Calculated properties

Calculations on hole-type charge carriers in orthorhombic Cu$_{2}$SiTe$_{2}$Se in Cmc2$_{1}$, #36 with r2SCAN with spin–orbit coupling (remark: The undoped crystal's own electrons and holes change the coefficient by 10 μV/K or more up to 10¹⁹ per cm³ at 600 K and up to 10²⁰ at 900 K, and the second set's often at heavier doping and lower temperature too. Those values, of which some even have their sign reversed, hang on the gap, and on giving electrons and holes the same relaxation time. r2SCAN usually makes a gap too narrow. HSE06 gives these bands a gap of 0.94 eV) yield a S (900 K, doping 1e+18 cm⁻³) of -54 μV K⁻¹, a S (900 K, doping 1e+19 cm⁻³) of 77 μV K⁻¹, a S (900 K, doping 1e+20 cm⁻³) of 291 μV K⁻¹ and a S (900 K, doping 1e+21 cm⁻³) of 131 μV K⁻¹.